Calculated properties

formula; system; method; remark; electronic energy of reaction [eV]; reaction free energy at 200 °C with each gas at 1 bar [eV]; reaction free energy at 300 °C with each gas at 1 bar [eV]; reaction free energy at 400 °C with each gas at 1 bar [eV]
reaction Rh(C2H4)2(acac)(g) + 3/2 N2H4(g) → Rh(s) + 2 C2H4(g) + 3 HCN(g) + 2 CO(g) + 5 H2(g); acac: acetylacetonate; optB88-vdW//rev-vdW-DF2; this method missed its lab check, putting depositions too far uphill; 6.52; -1.49; -2.84; -4.20
reaction Zn(C2H5)2(g) + MoO2Br2(g) → Mo(s) + ZnBr2(g) + C2H6(g) + 2 CO(g) + 2 H2(g); -; optB88-vdW//rev-vdW-DF2; this method missed its lab check, putting depositions too far uphill; 2.04; -0.84; -1.34; -1.85
reaction IrCl(CO)3(g) + 1/4 Si2H6(g) → Ir(s) + 1/2 SiCl2(g) + 3 CO(g) + 3/4 H2(g); -; r2SCAN+rVV10//rev-vdW-DF2; this method missed its lab check, putting depositions too far uphill; 2.03; -0.07; -0.47; -0.86
reaction Ru(acac)3(g) + 9 NH3(g) → Ru(s) + 9 HCN(g) + 6 CO(g) + 39/2 H2(g); acac: acetylacetonate; RPBE//rev-vdW-DF2; this method missed its lab check, putting depositions too far uphill; 25.15; 4.17; 0.81; -2.59
reaction Ni(CH2CHCH2)Cp(g) + SiH2Cl2(g) → NiSi(s) + 8/5 CpH(g) + 1/5 H2(g) + 2 HCl(g); -; r2SCAN+rVV10//rev-vdW-DF2; this method missed its lab check, putting depositions too far uphill; 0.43; -0.73; -0.95; -1.17
reaction 7/4 NiSi2(s) + SiH3N(CH3)2(g) → 1/4 Si3N4(s) + 7/4 NiSi(s) + 2 SiC(s) + 9/2 H2(g); -; optB88-vdW//rev-vdW-DF2; not checked against measurements; -2.39; -4.60; -4.91; -5.24
reaction MoOCl4(g) + 7/2 SiH2I2(g) → MoSi2(s) + 5/6 SiCl4(g) + 2/3 SiClI3(g) + H2O(g) + 5 HI(g); -; RPBE//rev-vdW-DF2; this method missed its lab check, putting depositions too far uphill; -0.32; -1.88; -2.19; -2.51
reaction NiCp(NO)(g) + 2/3 Si3H8(g) → NiSi2(s) + 2 C2H2(g) + CO(g) + 5/3 H2(g) + NH3(g); -; r2SCAN+rVV10//rev-vdW-DF2; this method missed its lab check, putting depositions too far uphill; 0.94; -1.80; -2.34; -2.88